{"compound": "AlInO3", "space_group": "#160", "method": "DFT (r2SCAN)", "remark": "doubtful", "directional harmonic mean hole mass ⟨1/m_h*⟩⁻¹ [m0]": 1.504}
{"compound": "InAl2N3", "space_group": "Cm", "system": "neutral N vacancy (site 5 of 6), 36-atom cell", "method": "DFT-PBEsol", "remark": "doubtful", "total spin moment per cell [Bohr magnetons]": 0.004, "maximum local spin moment [Bohr magnetons]": 0.000}
{"compound": "bcc Ta(110)", "system": "11.6 Å thin film", "method": "MS2", "DOS near E_F (about ±0.2 eV) [states/eV per atom]": 1.320}
{"compound": "MnP-type PtGe(010)", "space_group": "#62", "system": "7.4 Å thin film", "method": "DFT-PBEsol", "DOS near E_F (about ±0.2 eV) [states/eV per atom]": 0.425}
{"compound": "InGaN2", "space_group": "P3m1", "method": "DFT-PBEsol", "modulus of rigidity (Hill average) [GPa]": 71.23, "isotropic Young's modulus in the Voigt–Reuss–Hill (VRH) scheme [GPa]": 185.2, "elastic stiffness coefficient c11 [GPa]": 249.5, "elastic stiffness coefficient c12 [GPa]": 106.7, "elastic stiffness coefficient c13 [GPa]": 93.30, "elastic stiffness coefficient c33 [GPa]": 308.8}
{"compound": "TiZrPb2O6", "space_group": "#6", "method": "DFT (r2SCAN)", "unit cell dimension a [Å]": 4.030, "unit-cell parameter b [Å]": 7.976, "unit-cell parameter c [Å]": 4.299}
{"compound": "Hf2AgLaO6", "space_group": "#31", "system": "neutral silver vacancy, 40-site supercell, all Δμ = 0 relative to the elemental phases", "method": "SevenNet-l3i5+D3(BJ) (machine-learned potential)", "defect formation enthalpy ΔH_f [eV]": 0.31}
{"compound": "R8 Si", "space_group": "#148", "method": "DFT-PBE", "unit cell dimension a [Å]": 9.446, "unit-cell parameter c [Å]": 5.657}
{"compound": "SrBa3Li2Na2H12", "space_group": "#115", "method": "DFT-PBE", "NaLiBa2H6–NaLiSr2H6 mixing energy (Fm-3m endmembers as reference) [meV per atom]": 3.010}
{"compound": "SmSI-type HfNCl", "system": "atomically thin sheet, 2 monolayers", "method": "r2SCAN+rVV10", "CBM depth below vacuum [eV]": 4.29}
{"compound": "NbW3S4Se4", "space_group": "Pm", "method": "DFT (LDA)", "remark": "doubtful", "DOS near E_F (about ±0.4 eV) [states/eV per atom]": 0.252}
{"compound": "LaNiZnSi", "space_group": "Cmmm", "system": "(100) surface, 10.4 Å film", "method": "DFT (r2SCAN)", "WF [eV]": 3.61}